First-principles data

AuW (No. 221)
functional: PBE
E_form: 0.84 eV/atom